formula; method; binding energy of SO2 [kJ mol⁻¹]; binding energy of CO2 [kJ mol⁻¹]; ρ_calc [g cm⁻³]; D_f [angstrom]
Mg(pyrazine)[Pt(CN)4] at −1.1% strain; r2SCAN-D4; 67.7; 41.0; 1.72; 4.0